Calculated properties

RPBE run on diffusive transport of phosphorus along the Σ3[1-10](112) symmetric tilt GB in rhodium (fcc) (remark: the same calculation in r2SCAN missed its lab check) finished: energy of P in the substitutional position above its ground-state configuration there = 0.70 eV, energy of the P_Rh–V_Rh pair relative to the most stable P state there = 1.59 eV, ΔE_int for P (interstitial or interstitialcy, relative to the most stable P state there) = 0.00 eV
RPBE run on in-plane P diffusion in the Σ5 (310)/[001] symmetric tilt GB of BCC Mo (remark: the same calculation in r2SCAN missed its lab check) finished: energy of P in the substitutional position above its ground-state configuration there = 0.41 eV, ΔE_int for P (interstitial or interstitialcy, relative to the most stable P state there) = 0.00 eV